Calculated properties

Ti12Ga3Ge (Pmmm)
functional: r²SCAN
states at the Fermi level per eV per atom of its element (Ti 3d): 1.01
states at the Fermi level per eV per atom of its element (Ga 4s): 0.019
states at the Fermi level per eV per atom of its element (Ga 4p): 0.24
states at the Fermi level per eV per atom of its element (Ge 4s): 0.013
states at the Fermi level per eV per atom of its element (Ge 4p): 0.16

SrCaFeNbO6 (F-43m)
functional: r2SCAN+U
electron density of states mass: 4.0 m_e
effective density of conduction states at 300 K: 2e+20 per cm³
distance to the next conduction band of its spin: 0.00 eV
hole mass: 1.6 m_e
hole density of states mass: 6.1 m_e
effective density of valence states at 300 K: 3.8e+20 per cm³

La3RhIr (C2/m)
functional: r²SCAN
wavelength (dip in reflectance): 540 nm
reflectance (dip in reflectance): 44 %

TmOs2Si2 (I4/mmm)
functional: r²SCAN
reflectance (450 nm): 36 %
reflectance (550 nm): 36 %
reflectance (633 nm): 41 %
reflectance (650 nm): 45 %

triclinic AlP<sub>3</sub>N<sub>3</sub>HBr<sub>4</sub>Cl<sub>6</sub> (P-1)
functional: r2SCAN+rVV10
elastic constant (C44): 5.7 GPa
elastic constant (C55): 3.8 GPa
elastic constant (C66): 5.9 GPa
elastic constant (C14): -0.1 GPa
elastic constant (C15): 1.0 GPa
elastic constant (C16): 0.9 GPa

tetragonal PuMn<sub>2</sub>Si<sub>2</sub> (plutonium manganese silicide) (I4/mmm)
functional: r²SCAN
reflectance (450 nm): 49 %
reflectance (550 nm): 50 %
reflectance (633 nm): 53 %
reflectance (650 nm): 53 %

triclinic C<sub>13</sub>H<sub>9</sub>AlBCl<sub>6</sub>N (P-1)
functional: r2SCAN+rVV10
field gradient Vzz (N): -4.22 ×10²¹ V/m²
field gradient's asymmetry (N): 0.77
quadrupole coupling size (N): 2.08 MHz
highest NQR line (N): 1.97 MHz
field gradient Vzz (Al): 0.46 ×10²¹ V/m²
field gradient's asymmetry (Al): 0.81

orthorhombic BaHo<sub>2</sub>NiO<sub>5</sub> (barium holmium nickel oxide) (Immm)
functional: HSE06
remark: 4f moments left out
sizes of the largest moments within atomic spheres (Ni): 1.62 μB